{"formula": "ordered TiSi0.5Ge0.5", "sg": "P-6m2", "case": "(010) surface plane, 3.5 Å film", "xc": "GGA-PBEsol", "average nearest-neighbor distance [Å]": 2.477, "slab thickness d between the centres of the outermost atoms [Å]": 2.021, "shortest interatomic distance d_min [Å]": 2.466}